Computed values

SnAs [No. 194], (10-10)-oriented surface, 6.9 Å thick / HISS (remark: doubtful: it includes the strain energy of another functional's geometry) / surface energy: 0.5 J/m2
MgZn7S7Te [No. 1], neutral Zn monovacancy (site 6 of 7), 32 atoms/cell / hybrid DFT (HSE06) (remark: doubtful: the moment doesn't fit the electron count, so bands are partly filled on this k-mesh) / calculated widest gap near the Fermi level: 2.097 eV / calculated gap between filled and empty levels: 0.000 eV / net spin moment of the cell: 1 μB / largest spin moment on one atom: 0.313 μB
Ta2Pt [No. 139], (001)-oriented surface, 12.7 Å thick / DFT (r2SCAN) / mean distance to the nearest neighbour: 2.825 Å / distance between the film's outermost nuclei: 10.41 Å / shortest distance between two atoms: 2.825 Å
NbWMo4 [Cmm2], (010) surface, 8.9 Å film / hybrid DFT (HSE06) (remark: doubtful: it includes the strain energy of another functional's geometry) / surface energy: 3.2 J/m2
Mn2Bi3, (0001) film, about 9 Å thick, with Cr for the outermost Mn / PBEsol+DMFT / calculated band gap: 0.0 eV
WIr2Ga [P4/mmm], (110) surface, 6.0 Å film / DFT (r2SCAN) / mean distance to the nearest neighbour: 2.589 Å / distance between the film's outermost nuclei: 4.785 Å / shortest distance between two atoms: 2.533 Å
Ga5AlN6 [No. 25], Hg-on-Ga substitution (site 1 of 3), substituted fraction x = 1/20 / DFT (r2SCAN) / substitution energy: 5.5 eV
Sr3TaNbO8 [R3m] / SevenNet-0 (machine-learned potential) / volume: 16 Å³/atom
Fe2Pt [No. 62] / DFT (r2SCAN) / density of states within about 0.4 eV of the Fermi level: 0.637 states/eV per atom / spin polarisation near the Fermi level: -60.09 % / largest spin moment on one atom: 3.128 μB
ordered Mg0.75Zn0.25O [No. 44], (100)-oriented surface, 7.0 Å thick / hybrid DFT (HSE06) / ionization potential: 6.1 eV
Fe2Ge, slab cut parallel to the (10-10) plane, ~11 Å thick, outermost Fe replaced by Co / DFT (PBEsol) / mean distance to the nearest neighbour: 2.396 Å / height between the outermost atoms: 9.963 Å / distance from a replaced site to the nearest atom of the rest of the film: 2.348 Å
PtAu [No. 129] / PET-OMat-S (machine-learned potential) / volume: 17 Å³/atom